Formula, Functional, Remark, log10(k_des/s⁻¹) at 200 °C, log10(k_des/s⁻¹) at 300 °C, log10(k_des/s⁻¹) at 400 °C
"CH3/MoSi2(110) (tetragonal phase, Mo/Si-terminated)", detailed balance with unit sticking on optB88-vdW//rev-vdW-DF2, the same calculation in rev-vdW-DF2 missed its lab check on binding energies, -3.5, 0.1, 2.5